| formula | space group | functional | field gradient Vzz (Ca) [×10²¹ V/m²] | field gradient's asymmetry (Ca) | quadrupole coupling size (Ca) [MHz] | highest NQR line (Ca) [MHz] | field gradient Vzz (La) [×10²¹ V/m²] | field gradient's asymmetry (La) |
|---|---|---|---|---|---|---|---|---|
| CaLaSbTe | R3m | r²SCAN+rVV10 | 0.119 | 0.00 | 0.118 | 0.025 | 1.22 | 0.00 |